## orthorhombic YTiNO2 (space group I212121)
mBEEF results
mean atomic volume: 11.5 A^3/atom

## triclinic ordered Ba1.5Ca2.5Cd (space group P1)
GGA-PBEsol results
ΔH_f: -0.11 eV/atom